Formula & Symmetry & System & Functional & Remark & Isotropic hyperfine coupling constant a_iso for ¹¹⁵In [MHz] & b(¹¹⁵In) (A∥ = a + 2b) [MHz] \\
\hline
bixbyite In2O3 & Ia-3 & N on O's site next to Ti on In's site, charge +1, spin 1/2, on the In site with 6 O at a mean 2.19 Å, about C1 symmetry, nucleus: In with 5 O at 2.14 to 2.22 Å and 1 N at 2.21 Å, 2.21 Å from the atom with the most spin & HSE06 & this charge is never the stable one; the isotropic part lacks core polarization & -152 & -1.47 \\